We ran HISS on hexagonal Hf2GaN (P63/mmc) and found that its calculated energy band gap is 0.0 eV.
When MAX-phase niobium gallium carbide ((0001) plane strained biaxially by +1.5%, remaining dimensions unchanged) is calculated with r2SCAN, the calculated energy band gap is 0.0 eV.
When triclinic ordered In0.5Ga0.5BiO4 (P-1) is calculated with r2SCAN (remark: doubtful: the gap is so narrow that the bands may be crossed or inverted), the calculated energy band gap is 0.1 eV.
When rhombohedral KSc2BiO6 (R3) (at 8 GPa) is calculated with r²SCAN+rVV10, the calculated energy band gap is 1.7 eV.
We ran HSE06 on Lu2WO6 (I-42m) and found that its calculated energy band gap is 5.6 eV.
We ran PBEsol on triclinic ZnAl2Se3Te (P1) and found that its calculated energy band gap is 1.8 eV.
Measurements on unstrained ZnS (phase not stated) find a band gap of 3.66 eV (300 K). When ZnS (R3m) (on the lattice of ZnSe) is calculated with HSE06, the calculated energy band gap is 2.7 eV.
We ran HSE06 on W2InGaO8 (Imm2) (at 6 GPa) and found that its calculated energy band gap is 0.0 eV.
When rhombohedral KSnP (R3m) is calculated with r2SCAN, the calculated energy band gap is 1.2 eV.
We ran PBEsol on tetragonal Rh2PdAl (I4/mmm) and found that its calculated energy band gap is 0.0 eV.
We ran evGW0@PBEsol on triclinic Na2InSbI3Br3 (P1) and found that its calculated energy band gap is 2.6 eV.
When triclinic AlGaNP (P1) (uniaxially strained by +2.25% along [100]) is calculated with mBJ (remark: doubtful: so small a gap may close between the k-points), the calculated energy band gap is 0.0 eV.
We ran HSE06 on monoclinic Sr3Ca3GeO8 (C2/m) (-3% isotropic strain within the (001) plane) and found that its calculated energy band gap is 3.6 eV.
We ran TM on tetragonal Mn2FeOsSi8 (I4/mmm) and found that its calculated energy band gap is 0.0 eV.
When trigonal HfSnS4 (P-3m1) (+0.5% isotropic strain within the (0001) plane) is calculated with LDA (VWN), the calculated energy band gap is 0.9 eV.
When tetragonal Al2TeSe4 (I4/m) (uniaxially strained by -2% along [110]) is calculated with DD-RSH-CAM, the calculated energy band gap is 2.3 eV.
When trigonal MoHf2C3 (P3m1) is calculated with PBEsol, the calculated energy band gap is 0.0 eV.
When trigonal Cd3Sn3S2Se4 (P-3m1) is calculated with r2SCAN, the calculated energy band gap is 0.0 eV.
When monoclinic lutetium digermanate (C2/m) is calculated with HSE06, the calculated energy band gap is 5.7 eV.
When monoclinic ordered In0.25Al0.75P (Pm) is calculated with LDA, the calculated energy band gap is 1.4 eV.
We ran HSE06 on trigonal SrSc2HfO6 (P-3m1) and found that its calculated energy band gap is 4.8 eV.
We ran optB86b-vdW on monoclinic Ti4NbWAl6 (C2/m) and found that its calculated energy band gap is 0.0 eV.
When monoclinic BaSn2O3 (C2/c) is calculated with PBEsol, the calculated energy band gap is 1.1 eV.
When orthorhombic ordered In0.25Ga0.75P0.25As0.75 (Amm2) is calculated with TPSSh, the calculated energy band gap is 0.8 eV.